[rev-vdW-DF2] reaction AlCpI2* → AlI2* + (Cp)* on Al-terminated Al3Ti(110) (remark: this method missed its lab check): E_TS − E_IS, with the adsorbed reactant as initial state = 0.45 eV, saddle-point energy with respect to the gaseous reactant = -1.97 eV
[r²SCAN-D4//ωB97X-D3(BJ)] gas-phase dissociative electron attachment e⁻ + SiCpH2 → SiH2⁻ + Cp (remark: not checked against measurements): thermochemical reaction threshold ΔE(0 K) = 0.87 eV
[rev-vdW-DF2//r²SCAN+rVV10] H2O on non-crystalline SiO2 with 2.1 O–SiMe3 and 2.1 OH per nm², coverage 0.69 per nm², intact (remark: not checked against measurements; distant slab atoms move, so it may depend on the cell's size; one small patch, and a learned potential made the glass; the surface is metastable, as it has a lower form): binding energy to the surface (negative if bound) = -0.54 eV
[DFT (r2SCAN)] C interstitial at the asymmetric Σ33 (-2 -13 5)/(-3 -3 2) grain boundary in bcc Mo (misorientation angle 33.6°), site ranked 32 of 76 from the most stable by a learned potential, 0.72 solute atoms per nm²: closest C-Mo approach = 2.05 Å, carbon solute charge by Bader partitioning = -1.52 e, volume of the C solute's Voronoi cell = 10.2 Å³